Calculated properties

Within GGA-PBEsol, orthorhombic Sc$_{4}$Al$_{3}$N$_{7}$ (scandium aluminum nitride) [Immm, orthorhombic] (remark: doubtful) is found to have an effective mass of electrons of 0.39 m₀.